Compound & Symmetry & Theory & Shortest C nearest-neighbour distance [Å] & Distance from C to its farthest first-shell neighbor [Å] \\
\hline
Nb$_{6}$C$_{2}$ON$_{3}$ & Cm & DFT (r2SCAN) & 2.073 & 2.198 \\